| crystal | symmetry | system | theory | remark | result |
|---|---|---|---|---|---|
| monoclinic CoTi2S4 | C2/m, #12 | (001) surface, 15.3-Å-thick slab | r2SCAN+rVV10 | - | surface energy 1.94 J/m² |
| Pt2PdTe6 | - | (11-20)-cut slab, t_film ≈ 10 Å, surface ∥ parent {10-10}_hex | v2-sregTM | doubtful | electronic DOS in a window of about ±0.2 eV centered on the Fermi energy 0.340 states/eV per atom |
| rhombohedral Sc4RhPd2Au | R-3m, #166 | (10-10) surface, 5.3-Å-thick slab | PET-OMAD-S (machine-learned potential) | - | surface energy 1.40 J/m² |
| orthorhombic BiCoO3 | Pnma, #62 | (001) surface, 10.6-Å-thick slab | r2SCAN+rVV10 | doubtful: the cell isn't fully relaxed | conduction band minimum below the vacuum level 4.13 eV |
| rhombohedral Sc3IrO | R-3c, #167 | - | SevenNet-0 (machine-learned potential) | - | ΔH_f -1.57 eV per atom |
| orthorhombic Sc2IrCoGa4 | Amm2, #38 | (010) surface, 8.1-Å-thick slab | r2SCAN meta-GGA | - | ⟨d_NN⟩ 2.499 Å; slab thickness d between the centres of the outermost atoms 6.253 Å; closest atom–atom distance 2.365 Å |
| orthorhombic KRb3Ge2I8 | Amm2, #38 | - | r2SCAN meta-GGA | doubtful: the cell and its end members may not have kept one structure | Rb2GeI4–K2GeI4 mixing energy (I4/mmm endmembers as reference) 0.556 meV per atom |
| tetragonal FePd8 | I4/mmm, #139 | - | BEEF-vdW | - | calculated electronic band gap 0.00 eV |